First-principles data

Na2BaSrB2O6 (C2/m), C2/m order with 60% unlike pairs
functional: r²SCAN
enthalpy of formation: -2.78 eV/atom

Mg2Cd3AuCu2 (C222)
functional: HSE
remark: doubtful: it includes the strain energy of another functional's geometry
enthalpy of formation: -0.12 eV/atom